When near-interface W_Ga in an a-Al2O3/a-InGa3Zn2O8 stack (6.3 Å into the amorphous InGa3Zn2O8 from interface 1) is calculated with HISS (remark: one site in one model; shallow levels aren't counted; includes a wider rearrangement of the stack), the most stable defect charge state with the Fermi energy at the amorphous InGa3Zn2O8 valence-band edge is 3 e and the most stable charge state when EF lies at the CBM of a-InGa3Zn2O8 is 1 e.